Simulation summary

compound	space group	theory	result
C10H20CdN10O10	P-1, No. 2	r²SCAN+rVV10	elastic constant C11 23.5 GPa; elastic constant C12 13.2 GPa; elastic constant C13 12.2 GPa; elastic constant C22 53.3 GPa; elastic constant C23 33.9 GPa; elastic constant C33 71.9 GPa
PtGeS4	P2/m, No. 10	r²SCAN+rVV10	conduction-band effective mass 0.64 m₀